crystal & system & functional & remark & isotropic ⁶⁹Ga hyperfine coupling a [MHz] & axial ⁶⁹Ga hyperfine coupling b (A∥ = a + 2b) [MHz] \\
\hline
hexagonal gallium nitride & In$_\text{Ga}$–Mn$_\text{Ga}$ pair, charge -1, spin 5/2, about Cs symmetry, nucleus: Ga with 4 N at 1.89 to 1.96 Å, 3.24 Å from the atom with the most spin, mean of 2 alike & PBEsol on HSE06 geometries & the isotropic part lacks core polarization & 14.4 & 0.62 \\